First-principles data

At the hybrid DFT (HSE06) level, Mn on In's site in bixbyite In2O3 [Ia-3] (charge 0, spin 2, on the In site with 6 O at a mean 2.19 Å, about C2 symmetry, nucleus: In with 6 O at 2.13 to 2.25 Å, 3.31 Å from the atom with the most spin, mean of 2 alike) (remark: the isotropic part lacks core polarization) shows a ¹¹⁵In isotropic hyperfine constant of 22.7 MHz and an axial component of the ¹¹⁵In hyperfine tensor, (A∥ − a_iso)/2 of 1.01 MHz.

According to hybrid DFT (HSE06), the N_O-V_Zn complex in InGaZnO4 (IGZO) [P2/m] (Ga and Zn ordered in rows, charge -2, spin 1/2, on the O site with 2 Ga and 2 Zn at a mean 2.03 Å, about Cs symmetry, nucleus: In with 6 O at 2.14 to 2.23 Å, 3.1 Å from the atom with the most spin) (remark: the isotropic part lacks core polarization) has a ¹¹⁵In isotropic hyperfine constant of -41.6 MHz and an axial component of the ¹¹⁵In hyperfine tensor, (A∥ − a_iso)/2 of 0.27 MHz.